Calculated properties

At the PBEsol on r2SCAN geometries level, Pd on Os's site in Os (P63/mmc) (remark: not checked against measurements) shows a solution energy of Pd relative to bulk Pd of 0.90 eV.

According to RPBE//r2SCAN+rVV10, the etch step F(g) → F (on the site's own Sn), with the surface's Si-Si parted, and Si-F formed, and Sn-F parted (the first reaction of F• near the Sn-Si back bond of (*Si)SnF3; once the site has reacted with 2 F2; Sn in place of the reacting Si atom) on mono-F-terminated Si(100)-(2×1) (one F bonded to each dimer atom) (cell area 1.18 nm²) (remark: not checked against measurements) has a reaction energy ΔEr from the isolated reactants to the product of -3.28 eV.

According to G0W0@ωB97X-D3(BJ)//ωB97X-D3(BJ), gaseous Mo(CO)(CNMe) (name: carbonyl(methyl isocyanide)molybdenum) (remark: not checked against measurements; a ground state's spin is unsure) has a binding energy of occupied level 1, counted from the highest, with levels of like energy grouped of 6.3 eV, a binding energy of occupied level 2, counted from the highest, with levels of like energy grouped of 6.8 eV, a binding energy of occupied level 3, counted from the highest, with levels of like energy grouped of 7.0 eV, a binding energy of occupied level 4, counted from the highest, with levels of like energy grouped of 7.2 eV, a binding energy of occupied level 5, counted from the highest, with levels of like energy grouped of 7.5 eV and a binding energy of occupied level 6, counted from the highest, with levels of like energy grouped of 11.8 eV.

At the HSE06 on r2SCAN geometries level, an H that isn't a hydroxyl's at an O vacancy holding one H (charge 0; with one electron trapped on metals) in amorphous In-Ga-Zn oxide (In:Ga:Zn = 2:1:1) (remark: not checked against measurements; a learned potential made the glass; such forms are almost never the stable ones; some sites may ionize in a larger cell; some sites ionize in HSE06; some sites have a separate and much higher structure than the next lower charge's) shows a site-averaged isotropic hyperfine constant of ¹H (12 sites) of 82 MHz, a minimum isotropic ¹H hyperfine coupling constant over 12 sites of 6.0 MHz, a highest isotropic hyperfine constant a_iso of ¹H across 12 sites of 217 MHz and a 1σ dispersion in the isotropic part of the ¹H hyperfine tensor over 12 sites of 75 MHz.

At the TASK on r2SCAN geometries level, F-43m SiGe containing 3.7×10²⁰ cm⁻³ of O_Si defects (1.56% of Si sites) (long-range-ordered alloy, periodic impurities in the neutral charge state, lattice vectors from r2SCAN before doping, defect point group 3m, SOC off) (remark: not checked against measurements) shows a calculated energy gap of the pure host crystal of 1.106 eV.

At the r2SCAN level, an In atom (bonded to 6 O; to 5 O without the defect; 2.76 Å from the defect) at interstitial H (charge -1; as a hydroxyl; nearest metals In at 2.6 Å, In at 2.8 Å, In at 2.8 Å, In at 2.8 Å and In at 3.2 Å) in a-In-Zn-O (cation ratio In:Zn = 2:1) (remark: such values missed their lab check, which had only other elements; a learned potential made the glass; it may ionize in a larger cell; metals trap two of the electrons, and in HSE06 such forms are almost never as stable as charge +1; includes a lasting rearrangement of the glass; the sign means little, as η is near 1) shows a C_Q(¹¹⁵In) of -111 MHz and a η (EFG) of 0.98.

According to PBEsol on r2SCAN geometries, La diffusing by the vacancy mechanism in MoP (P6̄m2, hexagonal) (Mo-site substitutional–vacancy pair, vacancy also on the Mo site) (remark: not checked against measurements; a structure wasn't relaxed in its final electronic state; a saddle isn't fully relaxed; an upper bound; activation energies built on it missed their lab check) has a migration barrier within the (001) plane of 4.14 eV, an upper-bound activation energy for migration in three dimensions of 5.74 eV and an energy of the highest solute–vacancy exchange transition state above the lowest-energy solute–vacancy pair of 1.27 eV.

According to r2SCAN, cubic SiC (3C, F-43m) doped with 7.6×10²⁰ cm⁻³ V (1.56% of the Si sites) (without spin-orbit coupling, r2SCAN cell size and shape kept as before doping, periodically spaced neutral dopants, local point group -42m) (remark: not checked against measurements; another form is close in energy, and other methods may prefer it) has a root-mean-square matrix element for electron scattering by dopants, multiplied by the cell volume, at wavevector transfer 1.44 Å⁻¹ and 0.00 eV from the band edge of 4 eV Å³.

According to HSE06 at r2SCAN's lattice, a vacancy–P defect pair (V_N–P_N) in GaN (charge +3, Cs symmetry, local vibrational mode: the 2nd highest of 3, in a phonon gap) (remark: its lab check passed, but had no case like this) has a harmonic frequency ω of 426 cm⁻¹.

According to ωB97M-V/C-PCM//B3LYP-D4, aqueous-phase acidic Si–Br hydrolysis with H₃O⁺ in a Si(SiH₃)₃–Br cluster representing silicon after halogen etching (cluster-continuum, 1 added explicit waters, etchant at 1 M, addition–elimination via an adduct) (remark: this method missed its lab check; the change with temperature is unreliable; rough, as its top isn't a saddle; with so few waters the barrier may be far off) has a decadic logarithm of the Eyring–Polanyi rate per bond in s⁻¹ at 80 °C with etchant at 1 mol dm⁻³ of -6.2 and a decadic logarithm of the Eyring–Polanyi rate per bond in s⁻¹ at 160 °C with etchant at 1 mol dm⁻³ of -4.1.

At the PBEsol on r2SCAN geometries level, Au migration by the vacancy mechanism in NbN (P-6m2) (on N's site, paired with a vacancy of N) (remark: not checked against measurements; the host rearranges differently round the pair and the lone vacancy) shows a binding energy of the solute–vacancy pair (positive values mean binding) of 0.96 eV.

At the r2SCAN level, an O atom (bonded to 2 In and 2 Ga; to 1 In and 2 Ga without the defect; 3.37 Å from the defect) at an O vacancy (charge +2; the missing O was bonded to 1 In and 2 Ga; nearest metals Ga at 1.9 Å, In at 2.0 Å, Ga at 2.2 Å, In at 2.9 Å and Ga at 3.6 Å) in amorphous indium gallium zinc oxide with an atomic ratio of In:Ga:Zn = 2:3:1 (remark: not checked against measurements; a learned potential made the glass; includes a lasting rearrangement of the glass; without the cell's charged background, about 0.2 eV higher per unit of positive charge; with the core hole its sign may differ) shows an initial-state O 1s binding energy relative to the average for oxygen in the defect-free film of 0.18 eV and an initial-state ΔBE(O 1s) vs. the same atom without the defect of 0.11 eV.

At the r2SCAN molecular dynamics level, a recoiling Se atom in WSe2 (2H polytype, bonded to 3 W, 150-atom cell at 0 K, at r2SCAN+rVV10's lattice, kicked along [-0.18 -0.82 1 0.12], 50° from pointing at a bonded neighbour, on a line that passes 0.8 Å from the W atom 4.1 Å ahead, one trajectory after a recoil of 51.4 eV) shows a potential energy relative to the perfect crystal at 6.07 fs of 2.91 eV, a potential energy relative to the perfect crystal at 8.15 fs of 5.06 eV, a potential energy relative to the perfect crystal at 12.47 fs of 9.79 eV, a potential energy relative to the perfect crystal at 18.24 fs of 15.24 eV, a potential energy relative to the perfect crystal at 27.93 fs of 26.58 eV and a potential energy relative to the perfect crystal at 41.49 fs of 15.35 eV.

At the PBE0-D3(BJ)/SMD//B3LYP-D4 level, H₃PO₄ attack with Si–N bond breaking at the SiF₂-NH site of a SiF₂NH(SiH₂NH)₃ ring cluster representing silicon nitride in aqueous medium (associative pathway, second alternative to the lowest one located, 3 additional explicit waters, etchant concentration 1 mol/L) (remark: this method missed its lab check; ωB97M-V's Si-N barriers are far below those from measured etch rates) shows an effective activation Gibbs energy at 25 °C (maximum rise above the lowest preceding minimum, reactants included) of 51.5 kJ/mol.

At the PBEsol level, Pd_5 on the (101) surface of α-cristobalite SiO₂ bearing 4.9 F atoms per nm² (most stable structure located, not reacted with the substrate) (remark: the same calculation in r2SCAN+rVV10 missed its lab check; includes a change of depth between the clusters) shows an energy required to break up into separate 3- and 2-atom clusters on the surface of 3.44 eV.

At the r2SCAN+rVV10 level, a surface O atom (bonded to Ga, and to Si of the adsorbate; 1.1 Å above the adsorbate-free surface's top heavy atom) beside reacted SiCl4 (split into Cl2Si (on O) and 2 × Cl (on Ga)) on bare β-Ga₂O₃ (010) surface (at a coverage of 0.73/nm²) (remark: the surface is metastable, as it has a lower form; other products may be lower) shows a length of the O–Ga bond of 1.83 Å and a bond length between surface O and adsorbate Si of 1.59 Å.